Calculated properties

When the reaction O-[C3H9Si]* + Al(iBu)3 → O-Al(iBu)2* + [C3H9Si]iBu (Al(iBu)3 = triisobutylaluminium) at a full inhibitor layer of (dimethylamino)trimethylsilane (bound by SiMe3(NMe2) + H* → SiC3H9* + C2H7N; 2.8 per nm²), less one molecule per cell, on a-SiO2 with an OH site density of 4.1 sites/nm² (1.45 nm² cell) is calculated with ωB97M-V//r²SCAN+rVV10 (remark: not checked against measurements; one patch of a glass that a learned potential made; the slab has a lower form), the transition-state level, with the zero of energy at the separated reactants is 1.26 eV and the ΔE‡ (from the adsorbed state) is 2.48 eV.
We ran optB88-vdW//r²SCAN+rVV10 on the reaction [C4H9S]* + SiH3(NSi2H6) → NSi2H6* + [C4H9S]SiH3 at a full inhibitor layer of butanethiol (bound by BuSH → C4H9S* + ½ H2; 5.6 per nm²), less one molecule per cell, on bare (100) face of TiN (1.78 nm² cell) (remark: not checked against measurements; a higher saddle may lie on the way; an unconfirmed saddle; other bonds change too; the reference layer relaxed to a lower form) and found that its transition-state level, with the zero of energy at the separated reactants is 1.52 eV.
We ran rev-vdW-DF2//r²SCAN+rVV10 on the reaction [C6H6N]* + HfCl4 → Cl* + [C6H6N]HfCl3* at a full inhibitor layer of aniline (bound by aniline → C6H6N* + ½ H2; 3.5 per nm²), less one molecule per cell, on W(110) surface covered by half a monolayer of oxygen on triply coordinated sites in a (2×1) pattern (1.70 nm² cell) (remark: not checked against measurements; from a constrained structure, not a true saddle) and found that its transition-state level, with the zero of energy at the separated reactants is -0.31 eV and its ΔE‡ (from the adsorbed state) is 0.31 eV.
We ran optB88-vdW//r²SCAN+rVV10 on the reaction [C6H5O]* + HfCl4 → Cl* + [C6H5O]HfCl3 at a full inhibitor layer of phenol (bound by phenol → C6H5O* + ½ H2; 4.7 per nm²) on clean (111) surface of copper (1.48 nm² cell) (remark: not checked against measurements; a lower path may exist; from a constrained structure, not a true saddle; the top may be a constrained point on the way into the layer) and found that its transition-state level, with the zero of energy at the separated reactants is 0.48 eV.
We ran rev-vdW-DF2//r²SCAN+rVV10 on the reaction [C5H7O2]* + HfCpCl3 → Cl* + [C5H7O2]Hf(C5H5)Cl2* (HfCpCl3 = trichloro(cyclopentadienyl)hafnium) at a full inhibitor layer of acetylacetone (enol) (bound by Hacac + OH* → C5H7O2* + H2O; 3.3 per nm²), less one molecule per cell, on a-HfO2 with an OH site density of 6.7 sites/nm² (1.19 nm² cell) (remark: not checked against measurements; a higher saddle may lie on the way; an unconfirmed saddle; one patch of a glass that a learned potential made) and found that its transition-state level, with the zero of energy at the separated reactants is 0.65 eV and its ΔE‡ (from the adsorbed state) is 1.09 eV.
We ran optB88-vdW//r²SCAN+rVV10 on the reaction CCTBA → Co2(CO)5(C6H10)* + CO* (CCTBA = dicobalt hexacarbonyl tert-butylacetylene) at a full inhibitor layer of aniline (bound by aniline → C6H6N* + ½ H2; 1.9 per nm²) on clean (0001) surface of ruthenium (1.57 nm² cell) (remark: not checked against measurements; from a constrained structure, not a true saddle; the top may be a constrained point on the way into the layer) and found that its transition-state level, with the zero of energy at the separated reactants is -1.01 eV and its transition-state destabilization by the inhibitor (positive if raised), inhibited minus uninhibited surface at their respective best sites is 4.47 eV.